{"compound": "bare (111)-oriented palladium surface", "system": "surface Pd atom (bonded to 9 Pd, and to Ga of the adsorbate; level with the adsorbate-free surface's top heavy atom; one of 3 alike) beside reacted GaMe3 (split into CH3Ga (on Pd) and 2 × CH3 (on Pd)), coverage 0.95 × 10¹⁴ cm⁻²", "method": "RPBE ΔSCF on r2SCAN+rVV10 geometries", "remark": "its lab check passed, but had no case like this; other products may be lower", "Pd 3d5/2 binding energy (referenced to the Fermi level, calibrated to one measured line) [eV]": 335.32, "Pd 3d5/2 BE shift from the substrate signal [eV]": 0.24}
{"compound": "the reaction iPr-amd* → CH3CH(CH2)NC(CH3)NCH(CH3)CH3* + H* on Ni/Si-terminated NiSi(010) (axes b < a < c)", "system": "iPr-amd: N,N'-diisopropylacetamidinate", "method": "RPBE//rev-vdW-DF2", "remark": "may include a sideways shift of the top layer, which this method favours", "reaction barrier measured from the adsorbed reactant [eV]": 1.13}
{"compound": "porous OSG (SiCOH) with CH3/Si = 2/3 (Si₂₇C₁₈O₄₅H₅₄ cell)", "system": "reaction Si-CH3 + HBr → Si-Br + CH4 of one molecule with one Si-CH3 bond, min. found across such bonds", "method": "rev-vdW-DF2 on r2SCAN+rVV10 geometries", "remark": "the same calculation in r2SCAN+rVV10 missed its lab check on reaction energies; the glass is a bond-switching model", "reaction energy E_rxn (w.r.t. the isolated molecule and bare glass, by-product outgassed, negative if downhill) [eV]": -0.99}
{"compound": "reaction Rh(hfac)(CO)₂* → Rh(CF₃C(O)CC(CF₃)O)(CO)₂* + H* on Rh(211) precovered with 5.6 O per nm²", "system": "1.78 nm² cell, hfac: hexafluoroacetylacetonate", "method": "harmonic transition-state theory on RPBE//rev-vdW-DF2", "remark": "may be too fast, as any rise to the separated fragments isn't counted", "log10 of the probability of reaction per impinging gas molecule at 300 °C, provided the layer does not block it": -24.8}
{"compound": "clean Si(001)-2×1, with its top layer of Ge", "system": "neutral S atom on Si's site, 2.36 nm² cell", "method": "HSE06-D3(BJ)//r2SCAN+rVV10", "remark": "r2SCAN+rVV10 missed its lab check; its electronic state is in doubt; may include the trapping of the dopant's carrier; the dopant has lost some of that site's bonds", "energy of the atom in the sixth layer relative to the ninth layer [eV]": -0.27}
{"compound": "a-GaZnO (Ga:Zn = 1:5)", "system": "Ga atom (bonded to 5 O; 2.62 Å from the defect) at interstitial H (charge -1; as H on metal; nearest metals Zn at 1.6 Å, Ga at 2.6 Å, Zn at 2.7 Å, Zn at 3.0 Å and Ga at 3.0 Å)", "method": "r2SCAN", "remark": "such values missed their lab check; a learned potential made the glass; usually not the lowest form at this charge; includes a lasting rearrangement of the glass", "gallium-71 quadrupolar coupling C_Q [MHz]": -13.0, "quadrupolar asymmetry": 0.55}
{"compound": "cubic boron arsenide", "system": "silicon substitutional on boron complexed with hydrogen in an interstitial position (Si(B)–Hᵢ), charge 0, atom: Si with 1 H at 1.52 Å and 4 As at 2.27 to 2.43 Å, part of the defect", "method": "HSE06 ΔSCF on r2SCAN geometries", "remark": "such values missed their lab check; one k-point can split like atoms by about 0.3 eV; the frozen core may make Si's shifts 10 to 20% too large", "ΔEB(Si 2p) relative to Si_B (q = +1) [eV]": -1.04}
{"compound": "gaseous GaO", "system": "name: gallium monoxide", "method": "binary-encounter-Bethe (BEB) theory on G0W0 levels//ωB97X-D3(BJ)", "remark": "not checked against measurements", "electron-impact TICS at 100 eV [Å²]": 5.05, "electron-impact TICS at 200 eV [Å²]": 4.34, "electron-impact TICS at 500 eV [Å²]": 2.85, "electron-impact TICS at 1000 eV [Å²]": 1.85}
{"compound": "zirconium monosilicide (ZrSi)", "space_group": "Cmcm", "system": "nitrogen in an interstitial position complexed with a zirconium monovacancy (Nᵢ–V(Zr))", "method": "RPBE + defect scattering theory", "remark": "not checked against measurements", "Tr(Δρ0)/(3c) (c → 0) [μΩ cm per at.%]": 74.9}
{"compound": "the aqueous cleavage of the Si-N bond of Si(NH2)2-NH in the ring Si(NH2)2NH(SiH2NH) (a cluster model of silicon nitride) by water (helped by H3PO4)", "system": "3 further explicit waters, etchant at 1 mol/L, associative path", "method": "PBE0-D3(BJ)/SMD//B3LYP-D4", "remark": "this method missed its lab check", "ΔG of adduct intermediate IM4 with respect to the separate reactants at 25 °C [kJ mol⁻¹]": -81.6, "Gibbs energy at 25 °C of the sixth reaction intermediate (adduct) minus that of the separated reactants [kJ mol⁻¹]": -90.7, "Gibbs energy of the sixth activated complex (Si-N cleavage) minus the summed Gibbs energies of the isolated reactants at 25 °C [kJ mol⁻¹]": -86.1}
{"compound": "clean monoclinic HfO₂(1̄11) slab", "system": "Si atom (bonded to 3 Cl and Si) of intact adsorbed Si2Cl6, coverage 0.76 × 10¹⁴ cm⁻²", "method": "HSE06 ΔSCF on r2SCAN+rVV10 geometries", "remark": "its lab check passed, but had no case like this; at best metastable, as a reacted form is lower", "EB(Si 2p3/2) (adsorbate-free surface E_vac = 0, calibrated to one experimental line) [eV]": 107.75}
{"compound": "bare monoclinic ZrO2(001)", "system": "ordered monolayer of the amine C8H19N (R-NH2 → RNH2*, R = octyl), 2.48 molecules per nm², 2 per cell", "method": "rev-vdW-DF2", "remark": "not checked against measurements; the surface may rebuild to a lower form; includes a rearrangement of the surface", "energy of reaction per attached molecule starting from the unfunctionalised substrate and the gas (negative if downhill) [eV]": -2.12, "reaction energy per unit area relative to the uncoated surface and gas-phase molecules (negative = favorable) [eV/nm²]": -5.3}
{"compound": "clean (0001) surface of hexagonal La₂O₃", "system": "Cl atom (bonded to Si, and to La of the surface) of intact adsorbed SiMe3Cl, coverage 0.83 × 10¹⁴ cm⁻²", "method": "r2SCAN on r2SCAN+rVV10 geometries", "remark": "at best metastable, as a reacted form is lower; a little less sure, as it converged slowly", "Bader atomic charge q(Cl) in the core-hole final state, hole charge counted [e]": -0.01, "core-hole-induced increase in the adsorbate's Bader electron count (overestimates CT)": 0.10}
{"compound": "alpha-gallium nitride", "system": "strontium substitutional on gallium (Sr(Ga)), charge +1, spin 1, about Cs symmetry, nucleus: Ga with 4 N at 1.91 to 1.99 Å, 1.99 Å from the atom with the most spin, mean of 2 alike", "method": "r2SCAN on HSE06 geometries", "nuclear quadrupole coupling constant (NQCC) of gallium-69 [MHz]": 23.2, "spin density integrated over the atom's Voronoi cell [electrons]": -0.006}
{"compound": "a-GaZnO (Ga:Zn = 5:1)", "system": "O atom (bonded to 2 Ga and 1 Zn; 3.95 Å from the defect) at an O vacancy (charge +2; the missing O was bonded to 2 Ga and 2 Zn; nearest metals Ga at 2.2 Å, Ga at 2.4 Å, Zn at 2.5 Å, Zn at 2.8 Å and Ga at 3.4 Å)", "method": "LAK on r2SCAN geometries", "remark": "such values missed their lab check; a learned potential made the glass", "NQCC C_Q for ¹⁷O [MHz]": 4.91}
{"compound": "the third transition state in the aqueous cleavage of the Si-H bond of SiH(GeH3)2-H (a cluster model of SiGe) by water (helped by NH3)", "system": "3 further explicit waters, etchant at 1 mol/L, associative path; at this point: H transfer", "method": "B3LYP-D4/C-PCM", "internuclear distance of the scissile Si–H bond to the leaving group [angstrom]": 5.224, "imaginary frequency magnitude [cm^-1]": 1200}
{"compound": "wurtzite BeO", "space_group": "P63mc", "system": "B on Be's site next to interstitial H, charge -2, atom: Be with 3 O at 1.56 to 1.71 Å, 1 B at 1.85 Å and 1 Be at 2.09 Å, 1.9 Å from the defect", "method": "r2SCAN", "ground-state Bader charge of Be [e]": 1.67, "Bader charge difference Δq of Be (defective minus pristine crystal) [e]": -0.05}
{"compound": "a-InZnO (In:Zn = 1:2)", "system": "O atom (bonded to 4 Zn; 3.81 Å from the defect) at an O vacancy with one H 2.9 Å away (charge -1; as H on metal; the missing O was bonded to 4 Zn; the metals nearest to the vacant site are Zn at 1.5 Å, Zn at 1.6 Å, Zn at 1.8 Å, Zn at 2.3 Å and Zn at 3.2 Å)", "method": "r2SCAN", "remark": "not checked against measurements; a learned potential made the glass; it may ionize in a larger cell; metals trap two of the electrons, and in HSE06 such forms are almost never as stable as charge +1; without the cell's charged background, about 0.2 eV higher per unit of positive charge; with the core hole its sign may differ", "initial-state chemical shift of the O 1s binding energy from its mean in the defect-free film [eV]": 0.18, "defect-induced initial-state shift in the O 1s binding energy of the same atom [eV]": -0.10}
{"compound": "interstitial Ca in amorphous SiOCN containing 11% H", "system": "defect charge 0, energetically preferred site of each cell, arithmetic mean over cells", "method": "HSE06 on r2SCAN geometries", "remark": "not checked against measurements; the glass is a bond-switching model", "solution energy relative to an isolated Ca atom [eV]": -3.09}
{"compound": "antipolar orthorhombic (Pbca) Hf₀.₅Zr₀.₅O₂ doped with 12.5 cat.% Sc, charge-compensated by oxygen vacancies on 3.12% of the O sites", "system": "εxx = εyy = +2% referred to the polar phase's (001) plane, this phase's own lowest-energy orientation, one SQS realization, Hf₁₄Zr₁₄Sc₄O₆₂", "method": "r2SCAN+rVV10", "O effective coordination number": 3.4, "mean bond distance of O to its bonded neighbours [angstrom]": 2.142}
{"compound": "otherwise clean AlSb(110)", "system": "reaction Cl* + H* → HCl(g) (recombinative desorption) at two top atoms that face each other across a trough (Al-Cl and Sb-H), 1.61 nm² cell", "method": "HSE06-D3(BJ)//r2SCAN+rVV10", "remark": "r2SCAN+rVV10 missed its lab check on barriers; a lower path may exist; no saddle was found", "reaction barrier [eV]": 1.39}
{"compound": "hafnon (hafnium silicate)", "system": "aluminum substitutional on silicon complexed with a boron substitutional on silicon (Al(Si)–B(Si)), charge -1, spin 1/2, about Cs symmetry, nucleus: Hf with 8 O at 2.07 to 2.31 Å, 2.31 Å from the atom with the most spin", "method": "r2SCAN on HSE06 geometries", "spin density integrated over the atom's Voronoi cell [electrons]": -0.009}
{"compound": "4H-silicon carbide", "system": "carbon self-interstitial complexed with oxygen in an interstitial position (Cᵢ–Oᵢ), μ_tot(q = -1) = 1 μB, μ_tot(q = -2) = 0 μB", "method": "HSE06 + one-dimensional multiphonon theory", "remark": "such values missed their lab check badly, and real capture can be far faster", "electron trapping cross-section at 300 K, direct multiphonon mechanism, trap charge -1 before capture [cm²]": 2.4e-19, "electron trapping cross-section at 150 K, direct multiphonon mechanism, trap charge -1 before capture [cm²]": 4.2e-22, "electron trapping cross-section at 450 K, direct multiphonon mechanism, trap charge -1 before capture [cm²]": 3.2e-18, "nonradiative electron capture coefficient at 300 K, direct multiphonon emission, for a center initially in charge state -1 [cm³/s]": 4.7e-12, "Ea of the electron capture cross section around 300 K, defect initially in charge state -1 [eV]": 0.19}
{"compound": "Al/Hf(0001) (single adatom)", "method": "PBEsol", "remark": "the same calculation in r2SCAN+rVV10 missed its lab check on barriers", "Ed (hopping, easiest direction) [eV]": 0.204}